formula	space group	system	method	result
trigonal ordered HfSSe₀.₅Te₀.₅	P3m1	-	r²SCAN+D3(BJ)	lattice constant a 3.736 Å; lattice constant c 12.45 Å
monoclinic PbSi₅C₆	Pm	-	r²SCAN	lattice constant a 5.527 Å; lattice constant b 3.178 Å; lattice constant c 7.824 Å
tetragonal WHfO₄	P4/mmm	-	GGA-PBEsol	lattice constant a 3.538 Å; lattice constant c 4.865 Å
monoclinic NbYO₄	P2/c	-	GGA-PBEsol	lattice constant a 5.087 Å; lattice constant b 5.389 Å; lattice constant c 5.278 Å
Ir2P	-	(111) film, about 10 Å thick	GGA-PBE	lattice constant a 3.953 Å; mean distance to the nearest neighbour 2.391 Å; height between the outermost atoms 7.839 Å
tetragonal WO₃	P4/nmm	N(O) defect (next to 1 W), substitution level 1/24	GGA-PBE	lattice constant a 5.377 Å; lattice constant c 3.980 Å; mean distance from the doped site to its nearest neighbour 1.798 Å; change in volume per atom 0.310 %
monoclinic Cd₃SSeTe	Cm	-	GGA-PBE	lattice constant a 14.66 Å; lattice constant b 4.421 Å; lattice constant c 6.231 Å; density 5.231 g/cm³; mean distance to the nearest neighbour 2.642 Å; β of the conventional cell 115.1 °
rutile-type IrO₂	-	Ga(Ir) defect, substitution level 1/8	GGA-PBEsol	lattice constant a 4.485 Å; lattice constant c 3.145 Å; mean distance from the doped site to its 6 nearest neighbours 1.972 Å; change in volume per atom -0.594 %